First-principles data

GGA-PBEsol predicts that Zn at the Σ7 (21-30)[0001] symmetric tilt grain boundary in hcp Ru (solute concentration per unit boundary area: 1.64 nm⁻²) (remark: the same calculation in r2SCAN missed its lab check) has a segregation energy at the most stable site, relative to the most stable site in bulk Ru (negative = bound) of -0.92 eV.